Q: What does vdW-DF3-opt2 give for Au3TlTiS4 (gold thallium titanium sulfide) [P-43m]?
A: The calculated energy gap is 0.81 eV.

Q: What does WC give for AuInO2 (gold indium oxide) [R-3m] (remark: without LO-TO splitting)?
A: The highest phonon wavenumber at q = 0 (without LO–TO splitting) is 617 cm^-1.

Task: estimate the PET-OMat-S (machine-learned potential) result for KLiPdCl6 (potassium lithium palladium chloride) [P312] (under biaxial strain of -0.8% in the (11-20) plane).
Answer: strain energy 0.239 meV atom⁻¹ and average in-plane stress (σ_xx + σ_yy)/2 (tensile > 0) -0.176 GPa

Q: What does HSE06 give for intermetallic TaPt2 [Cmcm] (shear strain of +4.5% between the [001] and [100] directions) (remark: without LO-TO splitting)?
A: The highest phonon wavenumber at q = 0 (without LO–TO splitting) is 185 cm^-1.

Q: What does PET-OMat-S+D3(BJ) (machine-learned potential) give for AgHg2AlTe4 [I-42m]?
A: The elastic constant C44 is 20.78 GPa, the ν_VRH is 0.355, the speed of sound (longitudinal, polycrystalline) is 3.038 km/s, the isotropic aggregate V_S is 1.441 km/s and the Debye temperature from elastic constants is 151.2 K.

Task: estimate the rigid-ion Morse (force field) result for Mg2Zn3O5 [I-4m2] (-3% biaxial strain in the (001) plane).
Answer: strain energy 5.747 meV atom⁻¹ and average in-plane stress (σ_xx + σ_yy)/2 (tensile > 0) -2.779 GPa

Q: What does HSE06 give for LiSb3O4Cl2 [Amm2]?
A: The calculated smallest valence-to-conduction band gap at the same k-point is 3.477 eV.

Task: estimate the rVV10 result for intermetallic Ag2Pt5Cu [I4/mmm].
Answer: formation energy per atom 0.00 eV/atom